{"formula": "BiPb2NbO6", "sg": "Amm2", "xc": "vdW-DF", "remark": "doubtful", "mean electron effective mass [m_e]": 0.58}
{"formula": "MgZnSn₂O₆", "sg": "R3", "case": "(0001) in-plane biaxial strain of +1.5%", "xc": "RPBE+D3", "mean electron effective mass [m_e]": 0.24}
{"formula": "SnWO₅", "sg": "Pmc2₁", "xc": "DFT-PBE", "mean electron effective mass [m_e]": 0.54}
{"formula": "Li₂SnF₆", "sg": "P3̄1m", "case": "+1% strain along [112̄0], no Poisson relaxation", "xc": "PW91", "mean electron effective mass [m_e]": 0.83}